(302)-oriented HfCrCo surface (Amm2); DFT-r2SCAN; surface energy: 2.36 J/m²
(01$\bar{1}$5)-oriented beta-DyAl$_{3}$ surface; DFT-PBEsol; surface energy: 1.44 J/m²
(301)-oriented Ti$_{4}$NbIn$_{3}$ surface (P4/mmm); DFT-r2SCAN; surface energy: 1.75 J/m²
La3AlC3 (Pmma), (201) surface; r²SCAN+D4; surface energy: 1.21 J/m²
(001)-oriented Ba$_{2}$CuWO$_{6}$ surface (I4/mmm); DFT-r2SCAN; surface energy: 1.01 J/m²
(0001)-oriented ThIr$_{2}$O$_{6}$ surface (P$\bar{3}$1m); DFT-r2SCAN (remark: perhaps lowered by a distortion); surface energy: 1.15 J/m²
(11$\bar{2}$)-oriented Hf$_{3}$SnO$_{8}$ surface (P$\bar{1}$); DFT-r2SCAN; surface energy: 1.27 J/m²
(311)-oriented Ti$_{2}$Ni$_{21}$B$_{6}$ surface (Fm$\bar{3}$m), spin-restricted; DFT-r2SCAN; surface energy: 2.73 J/m²
(301)-oriented NaCu$_{3}$Ru$_{4}$O$_{12}$ surface (Im$\bar{3}$); DFT-r2SCAN; surface energy: 1.50 J/m²
(301)-oriented ScNb$_{2}$Al$_{4}$ surface (I4/mmm); DFT-PBEsol; surface energy: 2.01 J/m²
(102)-oriented TlCu$_{16}$B$_{15}$Se$_{32}$ surface (I$\bar{4}$); DFT-r2SCAN (remark: may be polar); surface energy: 0.31 J/m²
(111)-oriented Ho$_{3}$Tl$_{5}$ surface (Cmcm); DFT-r2SCAN; surface energy: 0.75 J/m²
(100)-oriented Ba$_{3}$Ta$_{4}$O$_{12}$ surface (Im$\bar{3}$m); DFT-r2SCAN; surface energy: 1.15 J/m²
(100)-oriented Tl$_{24}$MgHg$_{7}$Br$_{40}$ surface (I$\bar{4}$m2); DFT-r2SCAN (remark: perhaps lowered by a distortion); surface energy: 0.13 J/m²
(110)-oriented Ag$_{2}$C$_{3}$S$_{3}$ surface (P$\bar{1}$); DFT-r2SCAN; surface energy: 0.23 J/m²
(11$\bar{2}$0)-oriented Pt$_{2}$Tl$_{3}$ surface (R$\bar{3}$c); DFT-r2SCAN; surface energy: 0.59 J/m²